HISS gives a N3≡Ga• dangling bond near the Si<sub>3</sub>N<sub>4</sub>/Al<sub>0.25</sub>Ga<sub>0.75</sub>N polar-face interfaces (0.6 Å into the Al0.25Ga0.75N from interface 1, the metal face, (0001), of Al0.25Ga0.75N against Si3N4, total charge +1, reaction: Ga-H + H on an anion → bare Ga + H2) (remark: one path at one site in one model; not checked against measurements) a reactant-state energy relative to the separated neutral dangling bond, H<sub>2</sub> gas molecule and hole at the top of the Al<sub>0.25</sub>Ga<sub>0.75</sub>N valence band of -4.29 eV, a relative TS energy (reference: neutral dangling bond alone + H<sub>2</sub> gas + hole at E<sub>v</sub> of Al<sub>0.25</sub>Ga<sub>0.75</sub>N) of -2.84 eV and a product-state energy referenced to the neutral dangling bond alone, gaseous H<sub>2</sub> and a hole at the valence band edge of Al<sub>0.25</sub>Ga<sub>0.75</sub>N of -3.33 eV.